First-principles data

Ca1 O6 Sn1 Te1 (P312, #149), +3% axial strain in the [1-100] direction by HSE -> calculated bandgap 4.47 eV